Calculated properties

Cm6ZrO12 (R-3) / r2SCAN meta-GGA / electronic density of states at the Fermi level N(EF): 0.35 per eV per atom
Al3Ga4MgLa2 (P-4m2, no. 115) / r2SCAN meta-GGA / electronic density of states at the Fermi level N(EF): 0.34 per eV per atom
Al5Si (Cm, no. 8) / r2SCAN meta-GGA / electronic density of states at the Fermi level N(EF): 0.39 per eV per atom
Rh3GdSi2 (P6/mmm, no. 191) / r2SCAN meta-GGA / electronic density of states at the Fermi level N(EF): 0.24 per eV per atom
Au5AgSc4 (P4/mmm, no. 123) / r2SCAN meta-GGA / electronic density of states at the Fermi level N(EF): 0.50 per eV per atom
Pt3FeZr2Si4 (P-4m2, no. 115) / r2SCAN meta-GGA / electronic density of states at the Fermi level N(EF): 0.20 per eV per atom
Sc3FeGe3 (C2/m) / r2SCAN meta-GGA / electronic density of states at the Fermi level N(EF): 0.44 per eV per atom
Hf8RhCu3 (P4/mmm) / r2SCAN meta-GGA / electronic density of states at the Fermi level N(EF): 0.46 per eV per atom
GaInCoLa2 (P4/mmm, no. 123) / r2SCAN meta-GGA / electronic density of states at the Fermi level N(EF): 0.54 per eV per atom
RhNb2Hf2 (I4/mmm, no. 139) / r2SCAN meta-GGA / electronic density of states at the Fermi level N(EF): 0.94 per eV per atom
MoRhPt2 (Pmm2) / r2SCAN meta-GGA / electronic density of states at the Fermi level N(EF): 0.70 per eV per atom
Nb5Cr4Al (P4/mmm) / r2SCAN meta-GGA / electronic density of states at the Fermi level N(EF): 0.59 per eV per atom